WC gives a (110) surface slab of In2Sc3Mg (with a thickness of about 8 Å) an electronic DOS in a window of about ±0.2 eV centered on the Fermi energy of 1.329 states/eV per atom.
HSE12s+SOC gives a (001) surface slab of Ni5GeAs2 (about 11 Å thick, orientation given in the ordered crystal's axes, with antimony in place of the outermost arsenic) an electronic DOS in a window of about ±0.2 eV centered on the Fermi energy of 0.336 states/eV per atom.
mBEEF predicts that Al3CuNi4 [P4/mmm, #123] has an electronic DOS in a window of about ±0.2 eV centered on the Fermi energy of 0.452 states/eV per atom.
r2SCAN+rVV10 predicts that the Cu3NiPt2 (001) surface [I41/amd, #141] (16.5 Å slab) has an electronic DOS in a window of about ±0.2 eV centered on the Fermi energy of 0.952 states/eV per atom.
HSEsol predicts that a (11-20) surface slab of SnSc2N (about 10 Å thick, orientation given in the ordered crystal's axes, with aluminum in place of the outermost scandium) has an electronic DOS in a window of about ±0.2 eV centered on the Fermi energy of 0.250 states/eV per atom.
HSE12 predicts that the CuPd2Sc3 (10-10) surface [P-3m1, #164] (11.9 Å slab) has an electronic DOS in a window of about ±0.2 eV centered on the Fermi energy of 0.499 states/eV per atom.
r2SCAN gives the CoFe8 (110) surface [I4/mmm, #139] (11.9 Å slab) an electronic DOS in a window of about ±0.2 eV centered on the Fermi energy of 0.757 states/eV per atom, a spin polarization ratio near the Fermi energy of -66.68 % and a maximum atom-resolved spin moment of 3.007 μ_B.
LDA gives MgPtAs [F-43m] an electronic DOS in a window of about ±0.2 eV centered on the Fermi energy of 0.427 states/eV per atom and an avg. Fermi velocity vF of 7.105 10⁵ m/s.
PBEsol predicts that WPt8 [I4/mmm] has an electronic DOS in a window of about ±0.2 eV centered on the Fermi energy of 0.898 states/eV per atom, a VRH shear modulus G of 97.73 GPa, an aggregate Young's modulus Y (VRH) of 264.0 GPa, a C11 of 420.8 GPa, a C12 of 210.4 GPa and a C13 of 249.4 GPa.
HSE06 predicts that a (100) film of BaZn2InSn (about 9 Å thick (on the ordered crystal's own axes), with Ag for the outermost In) has an electronic DOS in a window of about ±0.2 eV centered on the Fermi energy of 0.348 states/eV per atom.
rev-vdW-DF2 predicts that the SnAuBa (11-20) surface [P63/mmc, #194] (4.7 Å slab) has an electronic DOS in a window of about ±0.2 eV centered on the Fermi energy of 1.175 states/eV per atom.
optPBE-vdW gives the Au6Pd5Cr (001) surface [Immm, #71] (17.9 Å slab) (remark: not the ground state) an electronic DOS in a window of about ±0.2 eV centered on the Fermi energy of 0.723 states/eV per atom, a spin polarization ratio near the Fermi energy of 37.45 % and a maximum atom-resolved spin moment of 3.447 μ_B.
GAM predicts that the WTa4 (100) surface [I4/m, #87] (3.6 Å slab) has an electronic DOS in a window of about ±0.2 eV centered on the Fermi energy of 1.365 states/eV per atom.
HSE06 gives the (0001) surface of Mg3Pd4Al2 [P-3m1] (8.4 Å film) an electronic DOS in a window of about ±0.2 eV centered on the Fermi energy of 0.287 states/eV per atom.
optB88-vdW gives a (110) surface slab of Pd2Sr3Ge4 (about 8 Å thick, orientation given in the ordered crystal's axes, with copper in place of the outermost palladium) an electronic DOS in a window of about ±0.2 eV centered on the Fermi energy of 0.571 states/eV per atom.
r2SCAN gives BaZn [P63/mmc] an electronic DOS in a window of about ±0.2 eV centered on the Fermi energy of 0.797 states/eV per atom.
r2SCAN predicts that the Al5WTi6 (010) surface [Cmmm, #65] (6.2 Å slab) has an electronic DOS in a window of about ±0.2 eV centered on the Fermi energy of 1.320 states/eV per atom.
rev-vdW-DF2 gives the Rh4Ir5 (001) surface [Immm, #71] (11.4 Å slab) an electronic DOS in a window of about ±0.2 eV centered on the Fermi energy of 1.194 states/eV per atom.
PBEsol predicts that SnInSr2 [Fm-3m, #225] has an electronic DOS in a window of about ±0.2 eV centered on the Fermi energy of 0.670 states/eV per atom, an avg. Fermi velocity vF of 6.234 10⁵ m/s, a VRH shear modulus G of 16.09 GPa, an aggregate Young's modulus Y (VRH) of 41.52 GPa, a C11 of 41.14 GPa and a C12 of 28.97 GPa.
r2SCAN+D3(BJ) predicts that SnWNbS6 [Cm, #8] has an electronic DOS in a window of about ±0.2 eV centered on the Fermi energy of 0.344 states/eV per atom.
rVV10 gives Al6NiTi [C2/m, #12] an electronic DOS in a window of about ±0.2 eV centered on the Fermi energy of 0.419 states/eV per atom.
LDA gives the GaIn2Mg6 (10-10) surface [P-62m, #189] (6.9 Å slab) (remark: doubtful: the k-mesh, or the interpolation on it, may be too coarse) an electronic DOS in a window of about ±0.2 eV centered on the Fermi energy of 0.254 states/eV per atom.
PBEsol predicts that the (101) surface of Hf4ZrCo5 [P4/mmm] (9.2 Å film) has an electronic DOS in a window of about ±0.2 eV centered on the Fermi energy of 0.927 states/eV per atom, a spin polarization ratio near the Fermi energy of -8.25 % and a maximum atom-resolved spin moment of 0.828 μ_B.
PBEsol predicts that the PtRhW (110) surface [I4mm, #107] (3.9 Å slab) (remark: doubtful) has an electronic DOS in a window of about ±0.2 eV centered on the Fermi energy of 1.003 states/eV per atom.
PBEsol gives the Sn2IrLa6 (10-10) surface [P-62m, #189] (14.7 Å slab) an electronic DOS in a window of about ±0.2 eV centered on the Fermi energy of 1.105 states/eV per atom.
r2SCAN+SOC predicts that the ordered Ba0.5Sr0.5PtGa (11-20) surface [P-3m1, #164] (10.9 Å slab) has an electronic DOS in a window of about ±0.2 eV centered on the Fermi energy of 0.569 states/eV per atom.
mBEEF gives the PtZr2Mg (110) surface [P4mm, #99] (7.0 Å slab) an electronic DOS in a window of about ±0.2 eV centered on the Fermi energy of 0.891 states/eV per atom.
r2SCAN predicts that the NiRhP (10-10) surface [P-62m, #189] (15.3 Å slab) has an electronic DOS in a window of about ±0.2 eV centered on the Fermi energy of 0.511 states/eV per atom.
PBEsol gives the MoSiC2 (11-20) surface [R3m, #160] (4.6 Å slab) an electronic DOS in a window of about ±0.2 eV centered on the Fermi energy of 0.441 states/eV per atom.
HISS predicts that the (100) surface of Fe8Zn [I4/mmm] (8.4 Å film) has an electronic DOS in a window of about ±0.2 eV centered on the Fermi energy of 0.321 states/eV per atom, a spin polarization ratio near the Fermi energy of -9.32 % and a maximum atom-resolved spin moment of 3.302 μ_B.
PBEsol gives the hcp Co (0001) surface (6.0 Å slab) an electronic DOS in a window of about ±0.2 eV centered on the Fermi energy of 1.174 states/eV per atom, a spin polarization ratio near the Fermi energy of -74.03 %, a maximum atom-resolved spin moment of 1.652 μ_B and an orbital part of the moment on the most strongly magnetic element of 0.076 μ_B.
HSEsol predicts that the AlAgAu4Mg2 (11-20) surface [R-3m, #166] (9.1 Å slab) has an electronic DOS in a window of about ±0.2 eV centered on the Fermi energy of 0.268 states/eV per atom.